Simulation summary

Within r²SCAN, WMoO6 (space group Amm2, orthorhombic) is found to have a G of 60 GPa and a modulus of elasticity in tension of 155 GPa. Within r2SCAN+rVV10, SrYPd2 (space group P2_1/m, monoclinic) is found to have a G of 24 GPa and a modulus of elasticity in tension of 64 GPa. SbO(PO4) (space group C2/c) was studied in GGA-PBEsol, where its G equals 49 GPa and its modulus of elasticity in tension equals 124 GPa. Zn2TeS (space group P-4m2) was studied in r2SCAN+rVV10, where its G equals 29 GPa and its modulus of elasticity in tension equals 75 GPa. Tb4Bi3Te (space group I4/mmm, tetragonal) was studied in r2SCAN+rVV10, where its G equals 39 GPa and its modulus of elasticity in tension equals 98 GPa. TaMo3Ga2C2 (space group P3m1, trigonal) was studied in r²SCAN, where its G equals 101 GPa and its modulus of elasticity in tension equals 261 GPa. Hf2ZrN4 (space group Cmcm, orthorhombic) was studied in r²SCAN, where its G equals 139 GPa and its modulus of elasticity in tension equals 351 GPa. Within r²SCAN, MnCo5Al6 (space group P4/mmm) is found to have a G of 113 GPa and a modulus of elasticity in tension of 273 GPa. Ba3Y4O9 (space group R32, rhombohedral) was studied in r²SCAN, where its G equals 50 GPa and its modulus of elasticity in tension equals 131 GPa. CoB (space group Pnma) was studied in r²SCAN, where its G equals 165 GPa and its modulus of elasticity in tension equals 424 GPa. Within r²SCAN, Cu3Ga3Te4Se2 (space group C2) is found to have a G of 29 GPa and a modulus of elasticity in tension of 75 GPa. Within r²SCAN, Na3W4O12 (space group Im-3, cubic) is found to have a G of 111 GPa and a modulus of elasticity in tension of 269 GPa.